{"compound": "trigonal ScCu2GaO4", "space_group": "P-3m1, trigonal", "method": "SevenNet-l3i5 (machine-learned potential)", "V/N [Å³ per atom]": 12.2}
{"compound": "hexagonal ZnY6Ag", "space_group": "P-6m2, hexagonal", "method": "DFT (PBE)", "V/N [Å³ per atom]": 27.4}